First-principles data

LiMgPt4 in P-6, neutral Mg antisite on the Li site (Mg_Li), cell size N_atoms = 36 by PBEsol => mean outward NN displacement Δr around the defect 0.021 Å, maximum host-atom displacement 0.078 Å
LaP5 in P21/m, neutral La vacancy, 36-atom cell by PBEsol => mean outward NN displacement Δr around the defect -0.037 Å, maximum host-atom displacement 0.205 Å
In2CO in R3m, neutral In vacancy (V_In) (next to 1 C and 3 O), cell size N_atoms = 28 by PBE => mean outward NN displacement Δr around the defect 0.651 Å, maximum host-atom displacement 1.113 Å
Ta2SiGe in Pmm2, neutral Ge vacancy (V_Ge), cell size N_atoms = 32 by r2SCAN => mean outward NN displacement Δr around the defect -0.053 Å, maximum host-atom displacement 0.161 Å
TaNbS2Te2 in P-6m2, neutral Te antisite on the Nb site (Te_Nb), cell size N_atoms = 24 by PBE+D3(BJ) => mean outward NN displacement Δr around the defect 0.174 Å, maximum host-atom displacement 0.211 Å
Ge3Si3N8 in Imm2, neutral Ge-on-Si antisite (6-fold site), 28-atom cell by PBE => mean outward NN displacement Δr around the defect 0.068 Å, maximum host-atom displacement 0.083 Å
rock-salt LiCl, neutral Cl vacancy (V_Cl), cell size N_atoms = 32 by PBEsol => mean outward NN displacement Δr around the defect -0.028 Å, maximum host-atom displacement 0.028 Å
Na3H6VO7 in R3, neutral O vacancy (Vac_O) (4-fold site), cell size N_atoms = 34 by PBE => mean outward NN displacement Δr around the defect 0.259 Å, maximum host-atom displacement 0.259 Å
Ag2CeYSe4 in C2/m, neutral Ag vacancy (V_Ag), cell size N_atoms = 32 by PBEsol => mean outward NN displacement Δr around the defect 0.029 Å, maximum host-atom displacement 0.740 Å
perovskite-type RbNbO3 in Amm2, neutral Rb vacancy (V_Rb), cell size N_atoms = 30 by PBEsol => mean outward NN displacement Δr around the defect 0.009 Å, maximum host-atom displacement 0.062 Å
In2BP2As in I-4m2, neutral As antisite on the B site (As_B), cell size N_atoms = 30 by r2SCAN => mean outward NN displacement Δr around the defect 0.463 Å, maximum host-atom displacement 0.475 Å
MgHg2N2 in P-3m1, neutral Hg vacancy (V_Hg), cell size N_atoms = 35 by r2SCAN => mean outward NN displacement Δr around the defect 0.182 Å, maximum host-atom displacement 0.187 Å
NaMnO2 in P-1, neutral Mn vacancy (V_Mn), cell size N_atoms = 24 by PBEsol => mean outward NN displacement Δr around the defect 0.159 Å, maximum host-atom displacement 0.669 Å
Ti3W3Al2C4 in P-3m1, neutral W vacancy (V_W) (3-fold site), cell size N_atoms = 48 by PBE => mean outward NN displacement Δr around the defect -0.015 Å, maximum host-atom displacement 0.089 Å
LuPd3 in Pm-3m, neutral Lu-on-Pd antisite, 32-atom cell by PBEsol => mean outward NN displacement Δr around the defect 0.047 Å, maximum host-atom displacement 0.190 Å
SnSi5C6 in C2, neutral C antisite on the Si site (C_Si) (site 1 of 3), cell size N_atoms = 36 by r2SCAN => mean outward NN displacement Δr around the defect -0.195 Å, maximum host-atom displacement 0.212 Å
In2PAs in Pmm2, neutral P vacancy (V_P), 32-atom supercell under +1% (100) biaxial strain ({110} of the parent cubic lattice) by LDA => mean outward NN displacement Δr around the defect -0.245 Å, maximum host-atom displacement 0.289 Å
Sn2GeSi in P3m1, neutral Sn antisite on the Ge site (Sn_Ge) (next to 1 Ge and 3 Sn), cell size N_atoms = 32 by r2SCAN => mean outward NN displacement Δr around the defect 0.112 Å, maximum host-atom displacement 0.121 Å
Al5N2PAs2 in R3m, neutral Al vacancy (V_Al) (site 5 of 5), cell size N_atoms = 30 by PBE => mean outward NN displacement Δr around the defect -0.316 Å, maximum host-atom displacement 0.337 Å
K4ZnAs2 in R-3m, neutral As-on-Zn antisite, 28-atom cell by PBE => mean outward NN displacement Δr around the defect -0.143 Å, maximum host-atom displacement 0.326 Å
TaWSe4 in P-6m2, neutral Ta vacancy, 24-atom cell by rev-vdW-DF2 => mean outward NN displacement Δr around the defect 0.018 Å, maximum host-atom displacement 0.090 Å
Zn2SSe in R3m, neutral S vacancy, 28-atom cell by PBEsol => mean outward NN displacement Δr around the defect -0.094 Å, maximum host-atom displacement 0.710 Å
WMo3 in R-3m, neutral Mo antisite on the W site (Mo_W), cell size N_atoms = 32 by PBEsol => mean outward NN displacement Δr around the defect -0.003 Å, maximum host-atom displacement 0.004 Å
GeSi4 in R3m, neutral Si vacancy (V_Si) (site 1 of 8), cell size N_atoms = 40 by PBEsol => mean outward NN displacement Δr around the defect -0.171 Å, maximum host-atom displacement 0.533 Å